ZnTe (space group F-43m)
functional: hybrid DFT (HSE06)
shortest Te–Zn distance around Te (×4): 2.66 Å
Te–Zn bond-stretching stiffness for each of the 4 Zn atoms closest to Te: 3.4 eV/Å²

Ni₃Si (space group Pm-3m, cubic), beryllium diffusion by exchange with a vacancy, substitutional on the Ni site, paired with a Ni vacancy, chemical potentials limited by the elemental phases or spontaneous vacancy formation, competing compounds neglected
functional: optB86b-vdW on r2SCAN geometries
remark: the same calculation in r2SCAN missed its lab check; an upper bound; diffusion in real samples may be far faster
activation energy for diffusion including vacancy formation in the nickel-rich limit: 2.48 eV
activation energy for diffusion including vacancy formation in the silicon-rich limit: 1.88 eV

amorphous In-Ga-Zn oxide (In:Ga:Zn = 1:2:1), Ga atom (bonded to 4 O; 2.77 Å from the defect) at an O vacancy holding two H (charge +2; as one H on metal and a hydroxyl; the missing O was bonded to 2 Ga and 1 Zn; nearest metals Ga at 1.6 Å, Zn at 2.7 Å, Ga at 2.8 Å, Ga at 2.8 Å and Ga at 3.1 Å)
functional: DFT (r2SCAN)
remark: not checked against measurements; a learned potential made the glass; without the cell's charged background, about 0.2 eV higher per unit of positive charge; with the core hole its sign may differ
Ga 1s BE shift (initial state only) vs. mean Ga BE of the defect-free film: 0.46 eV
initial-state Ga 1s core-level binding energy shift relative to the same atom in the defect-free structure: 0.46 eV

rutile SnO2 (space group P42/mnm), interstitial O, net spin 1 μB at charge +1 and 0 μB at charge 0
functional: DFT (r2SCAN)
remark: one charge would lose its carrier to a band
configuration-coordinate difference ΔQ between the q = +1 and q = 0 equilibrium geometries: 3.98 amu^½ Å
largest single-atom relaxation between charge states +1 and 0: 0.28 Å

homogeneous gas-phase protolytic reaction between GeH₃OCH₃ and CH₃OH producing GeH₂(OCH₃)₂ and H₂
functional: ωB97M-V//ωB97X-D3(BJ)
quantum tunnelling correction factor at 100 °C from the Eckart model for the highest transition state: 3.2
quantum tunnelling correction factor at 200 °C from the Eckart model for the highest transition state: 2
quantum tunnelling correction factor at 300 °C from the Eckart model for the highest transition state: 1.6
quantum tunnelling correction factor at 400 °C from the Eckart model for the highest transition state: 1.4

amorphous In-Ga-Zn oxide (In:Ga:Zn = 2:1:2), O atom (neighbours Ga at 1.89 Å (which has 5 O), Zn at 1.90 Å (4 O), Zn at 1.91 Å (5 O); 3.95 Å from the defect) at an O vacancy (charge 0; the missing O was bonded to 1 In and 3 Zn; nearest metals Zn at 1.5 Å, In at 1.9 Å, Zn at 2.3 Å, Zn at 2.5 Å and Zn at 3.7 Å)
functional: r2SCAN ΔSCF
remark: not checked against measurements; a learned potential made the glass
ΔBE(O 1s) relative to the O mean in the defect-free film: -0.43 eV

initially clean rutile GeO₂(110) with 5.6 O atoms per nm² each replaced by 2 F atoms, removal of one surface atom as GeF4(g), 1.07 nm² surface cell
functional: HSE06//r2SCAN+rVV10
remark: not checked against measurements; an upper bound; sensitive to the slab's thickness
E_removal (easiest site found, any ligands from the surface): 3.18 eV

SiH₂I₂* ⟶ SiH₂I* + I* on the Si-terminated ZrSi₂(021) surface (c < a < b)
functional: harmonic transition-state theory on r2SCAN+rVV10//rev-vdW-DF2
remark: the same calculation in rev-vdW-DF2 missed its lab check on barriers; a pose with a barely broken bond is lower
base-10 logarithm of the per-site reverse rate constant in s⁻¹ at 300 °C and unit coverages: -5.0

reaction WOCl4(g) + 8/17 (CH3)3CNH2(g) → W(s) + 5/17 CH3CCH(g) + CO(g) + 4/17 N2(g) + 4 HCl(g)
functional: ωB97M(2) with measured sublimation enthalpies
remark: the same calculation in ωB97M-V missed its lab check
ΔH_rxn(298 K): 3.58 eV

reaction Al(hfac)Cl* → Al(hfac)* + Cl* on Al/Cu-terminated θ-CuAl2(101), hfac: hexafluoroacetylacetonate
functional: optB88-vdW//rev-vdW-DF2
remark: the same calculation in rev-vdW-DF2 missed its lab check
forward activation barrier from the adsorbed reactant: 0.61 eV

Mo impurity in a Σ5(001) twist boundary of FCC Ir, substituted for Ir, areal solute concentration 1.35 atoms/nm²
functional: r2SCAN + Landauer transport
remark: this method missed its lab check on pure metals' clean boundaries; may not be converged
ΔγGB (specific resistance change from the clean GB): 0.057 fΩ m²
specific resistance: 0.661 fΩ m²
mean reflection coefficient for electrons: 57.3 %
conductance per area from the Landauer formula: 0.8664 ×10¹⁵ S/m²

α-quartz SiO2(10-10) with 7.6 vicinal silanols per nm², after adsorbing 0.8 HF per nm², 1.31 nm² surface cell
functional: r2SCAN+rVV10
change in vacuum level on surface modification, aligned to the potential in the slab interior: 0.00 eV

bare AlN(10-10), surface Al atom (bonded to 3 N, and to Co of the adsorbate; 0.1 Å above the adsorbate-free surface's top heavy atom) beside reacted dicobalt hexacarbonyl tert-butylacetylene (rearranged), coverage 0.59 per nm²
functional: r2SCAN+rVV10
remark: other products may be lower
distance from Al to its nearest bonded N neighbour: 1.85 Å
maximum Al–N bond length: 1.98 Å
bond length between surface Al and adsorbate Co: 2.44 Å

clean (010)-oriented NiSi surface (Pnma convention, b shorter than a and c), C atom (bonded to 3 H and B, and to Si of the surface) of intact adsorbed BMe3, surface coverage 0.89 nm⁻²
functional: r2SCAN ΔSCF on r2SCAN+rVV10 geometries
remark: its lab check passed, but had no case like this; the thin slab distorts; the surface is metastable, as it has a lower form
binding energy of the C 1s photoemission line (zero at the Fermi level, calibrated using one measured line): 284.39 eV

corundum (Al₂O₃), substitutional gallium impurity at the aluminum site paired with a substitutional chlorine impurity at the oxygen site, ground-state configuration in each charge state
functional: DD-r2SCAN
remark: not checked against measurements
V_rel (q = +2, EF = VBM): 16.6 Å³
V_rel (q = +2, EF = CBM): 32.7 Å³

an extra Ar atom in amorphous TaN, in one cell, at the highest saddle of the easiest endless path, with nearby atoms Ta 2.41, Ta 2.43, N 2.45, Ta 2.47, N 2.48, N 2.56, Ta 2.57, N 2.60 Å away, without zero-point energy
functional: RPBE on rescaled r2SCAN geometries
remark: not checked against measurements; a saddle's energy may be too low, if the glass itself settled; for H in metallic glasses such barriers are mostly above the measured ones; a learned potential made the glass
permeation activation energy E_perm per argon atom, from the gas phase: 8.86 eV
diffusion activation energy: 5.04 eV

single Re atom on freestanding 1H-MoSe₂ monolayer with one Se vacancy in the top Se layer
functional: RPBE on r2SCAN+rVV10 geometries
remark: not checked against measurements; the top is a crossing of two electronic states; from below, a trap on the path costs more to leave; assumes that the spin changes freely; this method shows no barrier at that structure
through-sheet diffusion barrier from below, starting at the landing site: -0.13 eV

a-GaZnO (Ga:Zn = 1:5), Ga atom (bonded to 4 O; 3.61 Å from the defect) at an O vacancy holding one H (charge +1; as H on metal; the missing O was bonded to 4 Zn; nearest metals Zn at 1.9 Å, Zn at 2.0 Å, Zn at 2.0 Å, Zn at 2.4 Å and Zn at 3.1 Å)
functional: DFT (r2SCAN)
remark: such values missed their lab check; a learned potential made the glass
nuclear quadrupole coupling constant C_Q of ⁷¹Ga: -13.3 MHz
electric field gradient asymmetry parameter: 0.11

a-InGaO (In:Ga = 2:1), In atom (bonded to 6 O; 3.72 Å from the defect) at an O vacancy holding one H (charge +1; as H on metal; the missing O was bonded to 1 In and 2 Ga; nearest metals Ga at 1.9 Å, Ga at 2.5 Å, In at 2.6 Å, In at 2.9 Å and Ga at 3.6 Å)
functional: DFT (r2SCAN)
remark: such values missed their lab check, which had only other elements; a learned potential made the glass
¹¹⁵In quadrupolar coupling constant C_Q: 165 MHz
electric field gradient asymmetry parameter: 0.63

interstitial H near the interface of amorphous SiO2 on monolayer MoS2, 0.4 Å into the monolayer MoS2 from interface 2, bonded to 1 O at charge +1, bonded to 1 S at charge -1
functional: HSE06+D3(BJ)
remark: one site in one model; includes a wider rearrangement of the stack; this method missed its lab check; includes rebonding
configuration-coordinate difference ΔQ between the +1 and -1 charge states: 7.1 amu^½ Å

Si, copper interstitial defect, charge 0, spin 1/2, about Td symmetry, nucleus: Cu with 10 Si at 2.42 to 2.76 Å, part of the defect and with the most spin
functional: PBEsol on HSE06 geometries
remark: transition-metal guests' couplings missed their lab check; probably depends on the cell's size
A_iso(⁶³Cu): 1314 MHz
dipolar ⁶³Cu hyperfine coupling A_dip (A∥ = A_iso + 2A_dip): 0.00 MHz

Al(111) (clean surface), C atom (bonded to F and 2 C; one of 2 alike) of intact adsorbed hexafluorobutadiene, surface coverage 0.91 nm⁻²
functional: r2SCAN on r2SCAN+rVV10 geometries
remark: at best metastable, as a reacted form is lower
ground-state Bader charge of C: 0.56 e
Bader atomic charge q(C) in the core-hole final state, hole charge counted: -0.52 e
adsorbate Bader electron gain in the core-hole state (overstates charge transfer): 0.63

amorphous Si₂N₂O with surface concentrations [NH₂] = 1.7 nm⁻², [OH] = 3.4 nm⁻² and [NH] = 3.4 nm⁻², etch step (*NH)2(*O)SiF + HF(g) → (*NH)2SiF2 + *OH (HF breaking the Si-O back bond, with a neighbouring group of the surface as the proton's relay), at the Si initially coordinated to one F (1.59 Å), one O (1.64 Å) and two N (1.69, 1.71 Å), cleavage of its 1.64 Å bond, 1.18 nm² surface cell
functional: rev-vdW-DF2//r2SCAN+rVV10
remark: not checked against measurements; its edge-sharing tetrahedra may be unusually reactive; one patch of a glass that a learned potential made; one site of one small amorphous model; the surface is metastable, as it has a lower form
energy of the product state with respect to the non-interacting reactants: -0.63 eV

GaP, substitutional copper impurity at the gallium site, charge -2, atom: Ga with 4 P at 2.32 to 2.38 Å, 3.8 Å from the defect
functional: DFT (r2SCAN)
ground-state Bader charge of Ga: 0.78 e
Δq_Bader(Ga) relative to the pristine bulk: -0.02 e